First-principles data

formula	space group	functional	result
tetragonal Co2SiGe	P4/mmm, no. 123	DFT (PBEsol)	density of states within about 0.2 eV of the Fermi level 0.844 states/eV per atom; mean Fermi velocity 2.789 10⁵ m/s; spin polarisation near the Fermi level -52.20 %; largest spin moment on one atom 0.602 μB
tetragonal Sr2TiSnO6	P4/mmm, no. 123	DFT (PBE)	volume 13 Å³/atom